NiLaSrO<sub>4</sub>(100) surface (space group I4mm, No. 107), 7.6 Å thick layer by hybrid DFT (HSE06) → DOS near E<sub>F</sub> (about ±0.2 eV) 0.061 states/eV per atom, spin polarization near the Fermi level 100 %, maximum atom-resolved spin moment 1.354 μ_B
InKGe<sub>2</sub>O<sub>6</sub> (space group C2/c, No. 15), P replacing O (P<sub>O</sub>) (site 2 of 3), on 1 of 24 sublattice sites by DFT (r2SCAN) → energy of substitution 5.52 eV
CuPt<sub>7</sub> (space group Fm-3m, No. 225), In replacing Cu (In<sub>Cu</sub>), on 1 of 4 sublattice sites by BEEF-vdW → DOS near E<sub>F</sub> (about ±0.4 eV) 1.186 states/eV per atom
AlZnCu<sub>2</sub>Te<sub>4</sub> (space group I-42m, No. 121), neutral Cu vacancy defect (Vac<sub>Cu</sub>), 32-atom supercell by HISS → DOS near E<sub>F</sub> (about ±0.4 eV) 0.447 states/eV per atom
BaMg7Al5 (space group Cm) by DFT-PBEsol → DOS near E<sub>F</sub> (about ±0.4 eV) 0.411 states/eV per atom
Nb$_2$O$_8$TiW (space group Cmmm, #65), (010) face, 3.4 Å film by hybrid DFT (HSE06) → DOS near E<sub>F</sub> (about ±0.2 eV) 0.288 states/eV per atom
SnFe<sub>5</sub> (space group P2/m, No. 10) by DFT-PBEsol → DOS near E<sub>F</sub> (about ±0.4 eV) 0.922 states/eV per atom, spin polarization near the Fermi level -26.72 %, maximum atom-resolved spin moment 2.461 μ_B
V<sub>2</sub>Mo<sub>2</sub>S<sub>5</sub>Se<sub>3</sub> (space group P1, No. 1), Sb replacing Mo (Sb<sub>Mo</sub>) (next to 3 S and 3 Se), on 1 of 4 sublattice sites by r2SCAN+D3(BJ) → unit-cell parameter a 3.287 Å, unit-cell edge length b 5.700 Å, c-axis lattice parameter 12.73 Å, mean distance between the dopant and its 6 nearest neighbours 2.610 Å, lattice volume change on a per-atom basis 4.179 %
Zn<sub>2</sub>TiMg(110) surface (space group Fm-3m, No. 225), 8.9 Å thick layer by DFT (r2SCAN) → average nearest-neighbor distance ⟨d<sub>NN</sub>⟩ 2.675 Å, geometric slab thickness excluding atomic radii 7.185 Å, smallest interatomic separation 2.603 Å
Ga3Al2As3Sb2 (space group C2), Se substituting for As (next to 4 Al), 1 in 9 by MS0 (remark: doubtful: it includes the strain energy of another functional's geometry) → energy of substitution 0.52 eV
AgInSe2, (11-20) film, about 9 Å thick (on the ordered crystal's own axes) by HISS (remark: doubtful: this k-mesh is coarse for a metal) → ionization energy 6.31 eV
Ga<sub>2</sub>Al<sub>2</sub>NPAs<sub>2</sub> (space group C2, No. 5) by GFN1-xTB (tight binding) → bulk modulus B<sub>0</sub> 70 GPa